First-principles data

Crystal & Case & Method & Remark & Energy required to break the bond at T = 0 K [eV] \\
\hline
gas-phase dissociation SnH3Et → SnH2Et + H & - & PBE0-D3(BJ)//ωB97X-D3(BJ) & not checked against measurements & 3.10 \\
gas-phase dissociation ZnMeF → ZnMe + F & - & B2GP-PLYP-D3(BJ)//ωB97X-D3(BJ) & not checked against measurements & 5.49 \\
gas-phase dissociation InH2(SiMe3) → InH2 + SiMe3 & - & PBE0-D3(BJ)//ωB97X-D3(BJ) & not checked against measurements & 2.58 \\
the gas-phase dissociation TiClBr3 → TiClBr2 + Br & - & CCSD(T)//ωB97X-D3(BJ) & not checked against measurements; some of this molecule's thresholds have a large triples correction & 3.33 \\
dissociation of gaseous P(NH2)2 into P(NH2) and NH2 & - & PBE0-D3(BJ)//ωB97X-D3(BJ) & not checked against measurements; a ground state's spin is unsure & 3.27 \\
homolytic Al–allyl bond cleavage in gas-phase Al(allyl) & - & PBE0-D3(BJ)//ωB97X-D3(BJ) & not checked against measurements & 2.62 \\
the gas-phase dissociation GaMe(OSiH3) → Ga(OSiH3) + CH3 & - & ωB97M-V//ωB97X-D3(BJ) & not checked against measurements & 0.74 \\
vapor-phase elimination of atomic H from SbH2(NCO) to give SbH(NCO) & - & ωB97M-V//ωB97X-D3(BJ) & not checked against measurements & 2.68 \\
gas-phase dissociation MoCl5(OMe2) → MoCl4(OMe2) + Cl & - & ωB97M-V//ωB97X-D3(BJ) & not checked against measurements & 1.58 \\
gas-phase dissociation Zn(iPr) → Zn + iPr & - & B2GP-PLYP-D3(BJ)//ωB97X-D3(BJ) & not checked against measurements & 0.30 \\
vapor-phase elimination of atomic Cl from IrClBr3 to give IrBr3 & - & CCSD(T)//ωB97X-D3(BJ) & not checked against measurements; a ground state's spin is unsure & 2.20 \\
vapor-phase elimination of atomic O from CrOF3 to give CrF3 & - & CCSD(T)//ωB97X-D3(BJ) & not checked against measurements; some of this molecule's thresholds have a large triples correction & 4.12 \\
the gas-phase dissociation AlMe3(PMe3) → AlMe3 + PMe3 & - & r²SCAN-D4//ωB97X-D3(BJ) & not checked against measurements & 0.97 \\
vapor-phase elimination of atomic Cl from SnClI2 to give SnI2 & - & B2GP-PLYP-D3(BJ)//ωB97X-D3(BJ) & not checked against measurements & 2.02 \\
vapor-phase elimination of atomic F from TaF2Cl2 to give TaFCl2 & - & ωB97M-V//ωB97X-D3(BJ) & not checked against measurements; a ground state's spin is unsure; spin-contaminated & 5.77 \\
the gas-phase dissociation SiMe(NH2)2 → Si(NH2)2 + CH3 & - & r²SCAN-D4//ωB97X-D3(BJ) & not checked against measurements & 1.71 \\
the gas-phase dissociation Fe(CO)3(PH3) → Fe(CO)3 + PH3 & - & B2GP-PLYP-D3(BJ)//ωB97X-D3(BJ) & not checked against measurements; a ground state's spin is unsure; spin-contaminated & 1.09 \\
gas-phase dissociation ZrCl4(NHMe2) → ZrCl3(NHMe2) + Cl & - & ωB97M-V//ωB97X-D3(BJ) & not checked against measurements & 4.68 \\
gas-phase dissociation ZnEt(SH) → ZnEt + SH & - & B2GP-PLYP-D3(BJ)//ωB97X-D3(BJ) & not checked against measurements & 3.60 \\
the gas-phase dissociation LaMe2(OH) → LaMe2 + OH & - & B2GP-PLYP-D3(BJ)//ωB97X-D3(BJ) & not checked against measurements & 5.25 \\
dissociation of gaseous Ga(CF3)3 into Ga(CF3)2 and CF3 & - & ωB97M-V//ωB97X-D3(BJ) & not checked against measurements & 2.99 \\
vapor-phase elimination of atomic F from SiF2Br to give SiFBr & - & PBE0-D3(BJ)//ωB97X-D3(BJ) & not checked against measurements & 4.60 \\
vapor-phase elimination of atomic I from SiH3I to give SiH3 & - & PBE0-D3(BJ)//ωB97X-D3(BJ) & not checked against measurements & 3.11 \\
vapor-phase elimination of atomic Cl from IrHCl to give IrH & - & r²SCAN-D4//ωB97X-D3(BJ) & not checked against measurements & 3.48 \\
the gas-phase dissociation TaFCl → TaF + Cl & - & CCSD(T)//ωB97X-D3(BJ) & not checked against measurements; a ground state's spin is unsure; spin-contaminated & 4.85 \\
gas-phase dissociation SiH3(SiMe3) → SiH3 + SiMe3 & - & CCSD(T)//ωB97X-D3(BJ) & not checked against measurements & 3.35 \\
vapor-phase elimination of atomic Cl from AlCl2(NC4H8) to give AlCl(NC4H8) & ligand: pyrrolidino & B2GP-PLYP-D3(BJ)//ωB97X-D3(BJ) & not checked against measurements & 5.05 \\
vapor-phase elimination of atomic I from RuI(CO)2 to give Ru(CO)2 & - & CCSD(T)//ωB97X-D3(BJ) & not checked against measurements & 2.69 \\
vapor-phase elimination of atomic H from HNCO to give NCO & parent molecule: isocyanic acid & PBE0-D3(BJ)//ωB97X-D3(BJ) & not checked against measurements & 4.65 \\
the gas-phase dissociation Ru(CO)3(NH3) → Ru(CO)2(NH3) + CO & - & B2GP-PLYP-D3(BJ)//ωB97X-D3(BJ) & not checked against measurements & 1.75 \\
the gas-phase dissociation Hf(NMe2)3(OMe) → Hf(NMe2)2(OMe) + NMe2 & - & ωB97M-V//ωB97X-D3(BJ) & not checked against measurements & 4.10 \\
gas-phase dissociation Zn(iBu) → Zn + iBu & - & PBE0-D3(BJ)//ωB97X-D3(BJ) & not checked against measurements & 0.56 \\